Simulation summary

NiAs-type IrSn in P63/mmc | r²SCAN | spin polarisation of the current, negative for the minority spin: 0.00 % | lowest plasma frequency of any direction: 5.32 eV | highest plasma frequency of any direction: 6.91 eV | resistivity times mean free path: 11.3 10⁻¹⁶ Ω m² | resistivity times mean free path, along the best axis: 10.1 10⁻¹⁶ Ω m² | resistivity times mean free path, along the worst axis: 14.9 10⁻¹⁶ Ω m²
GaGe in No. 164 | r²SCAN | spin polarisation of the current, negative for the minority spin: 0.00 % | lowest plasma frequency of any direction: 2.98 eV | highest plasma frequency of any direction: 3.66 eV | resistivity times mean free path: 31.1 10⁻¹⁶ Ω m² | resistivity times mean free path, along the best axis: 30.1 10⁻¹⁶ Ω m² | resistivity times mean free path, along the worst axis: 31.7 10⁻¹⁶ Ω m²
Lu<sub>2</sub>PSe in No. 166 | r2SCAN+rVV10 | spin polarisation of the current, negative for the minority spin: 0.00 % | root-mean-square Fermi velocity: 8.09 10⁵ m/s | lowest plasma frequency of any direction: 4.13 eV | resistivity times mean free path: 17.2 10⁻¹⁶ Ω m² | resistivity times mean free path, along the best axis: 15.1 10⁻¹⁶ Ω m² | resistivity times mean free path, along the worst axis: 23.6 10⁻¹⁶ Ω m²
Ni3SeS2 in Imm2 | r²SCAN | spin polarisation of the current, negative for the minority spin: 2 % | lowest plasma frequency of any direction: 2.57 eV | highest plasma frequency of any direction: 5.04 eV | resistivity times mean free path: 12.1 10⁻¹⁶ Ω m² | resistivity times mean free path, along the best axis: 7.8 10⁻¹⁶ Ω m² | resistivity times mean free path, along the worst axis: 24.1 10⁻¹⁶ Ω m²
ordered Hf<sub>0.5</sub>Zr<sub>0.5</sub>N in No. 166 | r²SCAN | spin polarisation of the current, negative for the minority spin: 0.00 % | lowest plasma frequency of any direction: 2.55 eV | highest plasma frequency of any direction: 3.31 eV | resistivity times mean free path: 28.2 10⁻¹⁶ Ω m² | resistivity times mean free path, along the best axis: 23.9 10⁻¹⁶ Ω m² | resistivity times mean free path, along the worst axis: 43.8 10⁻¹⁶ Ω m²
GePaRu in No. 62 | r²SCAN | spin polarisation of the current, negative for the minority spin: 0.00 % | lowest plasma frequency of any direction: 1.63 eV | highest plasma frequency of any direction: 1.77 eV | resistivity times mean free path: 34.9 10⁻¹⁶ Ω m² | resistivity times mean free path, along the best axis: 32.9 10⁻¹⁶ Ω m² | resistivity times mean free path, along the worst axis: 37.5 10⁻¹⁶ Ω m²
Au<sub>3</sub>Hg in No. 221 | r²SCAN | spin polarisation of the current, negative for the minority spin: 0.00 % | lowest plasma frequency of any direction: 8.30 eV | highest plasma frequency of any direction: 8.30 eV | resistivity times mean free path: 9.4 10⁻¹⁶ Ω m² | resistivity times mean free path, along the best axis: 9.4 10⁻¹⁶ Ω m² | resistivity times mean free path, along the worst axis: 9.4 10⁻¹⁶ Ω m²
MoON in P-6m2 | r²SCAN | spin polarisation of the current, negative for the minority spin: 0.00 % | lowest plasma frequency of any direction: 6.40 eV | highest plasma frequency of any direction: 6.75 eV | resistivity times mean free path: 9.2 10⁻¹⁶ Ω m² | resistivity times mean free path, along the best axis: 7.1 10⁻¹⁶ Ω m² | resistivity times mean free path, along the worst axis: 10.9 10⁻¹⁶ Ω m²
ordered Hg<sub>0.2</sub>Cd<sub>0.8</sub>O in No. 87 | r²SCAN | spin polarisation of the current, negative for the minority spin: 0.00 % | lowest plasma frequency of any direction: 1.02 eV | highest plasma frequency of any direction: 1.20 eV | resistivity times mean free path: 199.6 10⁻¹⁶ Ω m² | resistivity times mean free path, along the best axis: 113.8 10⁻¹⁶ Ω m² | resistivity times mean free path, along the worst axis: 320.7 10⁻¹⁶ Ω m²
Au<sub>4</sub>Nb in No. 87 | r²SCAN | spin polarisation of the current, negative for the minority spin: -1 % | lowest plasma frequency of any direction: 3.07 eV | highest plasma frequency of any direction: 3.77 eV | resistivity times mean free path: 20.9 10⁻¹⁶ Ω m² | resistivity times mean free path, along the best axis: 17.4 10⁻¹⁶ Ω m² | resistivity times mean free path, along the worst axis: 23.2 10⁻¹⁶ Ω m²
Au<sub>2</sub>HgZn<sub>2</sub> in No. 139 | r2SCAN+rVV10 | spin polarisation of the current, negative for the minority spin: 0.00 % | root-mean-square Fermi velocity: 12.86 10⁵ m/s | lowest plasma frequency of any direction: 7.22 eV | resistivity times mean free path: 9.2 10⁻¹⁶ Ω m² | resistivity times mean free path, along the best axis: 8.2 10⁻¹⁶ Ω m² | resistivity times mean free path, along the worst axis: 12.3 10⁻¹⁶ Ω m²
HgCdZn in Fmmm | r2SCAN+rVV10 | spin polarisation of the current, negative for the minority spin: 0.00 % | root-mean-square Fermi velocity: 13.01 10⁵ m/s | lowest plasma frequency of any direction: 6.90 eV | resistivity times mean free path: 11.3 10⁻¹⁶ Ω m² | resistivity times mean free path, along the best axis: 9.5 10⁻¹⁶ Ω m² | resistivity times mean free path, along the worst axis: 13.8 10⁻¹⁶ Ω m²
Bi<sub>2</sub>FO<sub>3</sub> in No. 38 | r2SCAN+rVV10 | spin polarisation of the current, negative for the minority spin: 0.00 % | root-mean-square Fermi velocity: 3.83 10⁵ m/s | lowest plasma frequency of any direction: 2.18 eV | resistivity times mean free path: 33.7 10⁻¹⁶ Ω m² | resistivity times mean free path, along the best axis: 28.9 10⁻¹⁶ Ω m² | resistivity times mean free path, along the worst axis: 43.0 10⁻¹⁶ Ω m²
Au<sub>6</sub>CdY<sub>2</sub> in No. 139 | r²SCAN | spin polarisation of the current, negative for the minority spin: 0.00 % | lowest plasma frequency of any direction: 5.03 eV | highest plasma frequency of any direction: 5.32 eV | resistivity times mean free path: 15.6 10⁻¹⁶ Ω m² | resistivity times mean free path, along the best axis: 15.5 10⁻¹⁶ Ω m² | resistivity times mean free path, along the worst axis: 16.0 10⁻¹⁶ Ω m²
As<sub>2</sub>Cu<sub>4</sub>Mg in No. 166 | r²SCAN | spin polarisation of the current, negative for the minority spin: 0.00 % | lowest plasma frequency of any direction: 3.68 eV | highest plasma frequency of any direction: 3.97 eV | resistivity times mean free path: 23.6 10⁻¹⁶ Ω m² | resistivity times mean free path, along the best axis: 22.6 10⁻¹⁶ Ω m² | resistivity times mean free path, along the worst axis: 26.1 10⁻¹⁶ Ω m²
LaOTe2 in Cmcm | r2SCAN+rVV10 | spin polarisation of the current, negative for the minority spin: 0.00 % | root-mean-square Fermi velocity: 15.89 10⁵ m/s | lowest plasma frequency of any direction: 0.24 eV | resistivity times mean free path: 17.5 10⁻¹⁶ Ω m² | resistivity times mean free path, along the best axis: 11.3 10⁻¹⁶ Ω m² | highest plasma frequency of any direction: 8.60 eV
Pa<sub>3</sub>RhRu<sub>2</sub>Sn<sub>3</sub> in No. 189 | r²SCAN | spin polarisation of the current, negative for the minority spin: 1 % | lowest plasma frequency of any direction: 1.43 eV | highest plasma frequency of any direction: 2.56 eV | resistivity times mean free path: 32.5 10⁻¹⁶ Ω m² | resistivity times mean free path, along the best axis: 17.3 10⁻¹⁶ Ω m² | resistivity times mean free path, along the worst axis: 57.8 10⁻¹⁶ Ω m²
Na2MgBi2 in P4/nmm | r2SCAN+rVV10 | spin polarisation of the current, negative for the minority spin: 0.00 % | root-mean-square Fermi velocity: 10.64 10⁵ m/s | lowest plasma frequency of any direction: 0.34 eV | resistivity times mean free path: 33.5 10⁻¹⁶ Ω m² | resistivity times mean free path, along the best axis: 22.5 10⁻¹⁶ Ω m² | plasma frequency along a: 5.28 eV
Cu<sub>3</sub>GaZn<sub>2</sub> in No. 164 | r²SCAN | spin polarisation of the current, negative for the minority spin: 0.00 % | lowest plasma frequency of any direction: 8.27 eV | highest plasma frequency of any direction: 8.86 eV | resistivity times mean free path: 9.1 10⁻¹⁶ Ω m² | resistivity times mean free path, along the best axis: 8.6 10⁻¹⁶ Ω m² | resistivity times mean free path, along the worst axis: 10.4 10⁻¹⁶ Ω m²
HfN<sub>4</sub>Sc<sub>3</sub> in No. 65 | r²SCAN | spin polarisation of the current, negative for the minority spin: 0.00 % | lowest plasma frequency of any direction: 5.02 eV | highest plasma frequency of any direction: 5.23 eV | resistivity times mean free path: 16.4 10⁻¹⁶ Ω m² | resistivity times mean free path, along the best axis: 16.0 10⁻¹⁶ Ω m² | resistivity times mean free path, along the worst axis: 17.3 10⁻¹⁶ Ω m²
L12 TiZn<sub>3</sub> | r²SCAN | spin polarisation of the current, negative for the minority spin: 0.00 % | lowest plasma frequency of any direction: 3.81 eV | highest plasma frequency of any direction: 3.81 eV | resistivity times mean free path: 13.6 10⁻¹⁶ Ω m² | resistivity times mean free path, along the best axis: 13.6 10⁻¹⁶ Ω m² | resistivity times mean free path, along the worst axis: 13.6 10⁻¹⁶ Ω m²
OsTa<sub>2</sub>W in No. 225 | r²SCAN | spin polarisation of the current, negative for the minority spin: 0.00 % | lowest plasma frequency of any direction: 3.75 eV | highest plasma frequency of any direction: 3.75 eV | resistivity times mean free path: 23.7 10⁻¹⁶ Ω m² | resistivity times mean free path, along the best axis: 23.7 10⁻¹⁶ Ω m² | resistivity times mean free path, along the worst axis: 23.7 10⁻¹⁶ Ω m²
Zn2GaAl in P4/mmm | r²SCAN | spin polarisation of the current, negative for the minority spin: 0.00 % | lowest plasma frequency of any direction: 11.27 eV | highest plasma frequency of any direction: 11.88 eV | resistivity times mean free path: 6.2 10⁻¹⁶ Ω m² | resistivity times mean free path, along the best axis: 6.0 10⁻¹⁶ Ω m² | resistivity times mean free path, along the worst axis: 6.6 10⁻¹⁶ Ω m²
Ni<sub>2</sub>P<sub>2</sub>Rb in No. 63 | r²SCAN | spin polarisation of the current, negative for the minority spin: 0.00 % | lowest plasma frequency of any direction: 0.49 eV | highest plasma frequency of any direction: 4.34 eV | resistivity times mean free path: 26.6 10⁻¹⁶ Ω m² | resistivity times mean free path, along the best axis: 14.4 10⁻¹⁶ Ω m² | root-mean-square Fermi velocity: 5.39 10⁵ m/s
FInNb<sub>4</sub>O<sub>5</sub> in No. 123 | r²SCAN | spin polarisation of the current, negative for the minority spin: 0.00 % | lowest plasma frequency of any direction: 0.77 eV | highest plasma frequency of any direction: 3.06 eV | resistivity times mean free path: 36.0 10⁻¹⁶ Ω m² | resistivity times mean free path, along the best axis: 25.1 10⁻¹⁶ Ω m² | resistivity times mean free path, along the worst axis: 275.6 10⁻¹⁶ Ω m²
AuGaMg in No. 189 | r2SCAN+rVV10 | spin polarisation of the current, negative for the minority spin: 0.00 % | root-mean-square Fermi velocity: 9.37 10⁵ m/s | lowest plasma frequency of any direction: 5.62 eV | resistivity times mean free path: 14.2 10⁻¹⁶ Ω m² | resistivity times mean free path, along the best axis: 12.0 10⁻¹⁶ Ω m² | resistivity times mean free path, along the worst axis: 15.7 10⁻¹⁶ Ω m²
antifluorite AsRh<sub>2</sub> | r²SCAN | spin polarisation of the current, negative for the minority spin: 0.00 % | lowest plasma frequency of any direction: 6.34 eV | highest plasma frequency of any direction: 6.34 eV | resistivity times mean free path: 10.3 10⁻¹⁶ Ω m² | resistivity times mean free path, along the best axis: 10.3 10⁻¹⁶ Ω m² | resistivity times mean free path, along the worst axis: 10.3 10⁻¹⁶ Ω m²
InHfS2 in P63/mmc | r²SCAN | spin polarisation of the current, negative for the minority spin: -25 % | lowest plasma frequency of any direction: 2.98 eV | highest plasma frequency of any direction: 3.16 eV | resistivity times mean free path: 29.7 10⁻¹⁶ Ω m² | resistivity times mean free path, along the best axis: 29.2 10⁻¹⁶ Ω m² | resistivity times mean free path, along the worst axis: 30.8 10⁻¹⁶ Ω m²
Al<sub>9</sub>La<sub>2</sub>Rh<sub>3</sub> in No. 63 | r²SCAN | spin polarisation of the current, negative for the minority spin: 0.00 % | lowest plasma frequency of any direction: 2.10 eV | highest plasma frequency of any direction: 3.28 eV | resistivity times mean free path: 24.2 10⁻¹⁶ Ω m² | resistivity times mean free path, along the best axis: 18.4 10⁻¹⁶ Ω m² | resistivity times mean free path, along the worst axis: 40.9 10⁻¹⁶ Ω m²
HgS<sub>2</sub>Ti in No. 194 | r²SCAN | spin polarisation of the current, negative for the minority spin: 0.00 % | lowest plasma frequency of any direction: 1.23 eV | highest plasma frequency of any direction: 2.11 eV | resistivity times mean free path: 48.2 10⁻¹⁶ Ω m² | resistivity times mean free path, along the best axis: 38.5 10⁻¹⁶ Ω m² | resistivity times mean free path, along the worst axis: 97.2 10⁻¹⁶ Ω m²
B<sub>2</sub>Co<sub>2</sub>Ho in No. 139 | r²SCAN | spin polarisation of the current, negative for the minority spin: 0.00 %
NbNiTe<sub>5</sub> in No. 63 | r2SCAN+rVV10 | spin polarisation of the current, negative for the minority spin: 0.00 % | root-mean-square Fermi velocity: 5.95 10⁵ m/s | lowest plasma frequency of any direction: 1.39 eV | resistivity times mean free path: 36.4 10⁻¹⁶ Ω m² | resistivity times mean free path, along the best axis: 21.3 10⁻¹⁶ Ω m² | resistivity times mean free path, along the worst axis: 115.7 10⁻¹⁶ Ω m²